Computed values

crystal; symmetry; method; atomic volume [A^3/atom]
MnCu4Te2Se2; C2, no. 5; DFT-r2SCAN; 21.3